{"compound": "Ag2ZnTiS4", "space_group": "I-4", "method": "ωB97X", "volume [Å³/atom]": 22.6}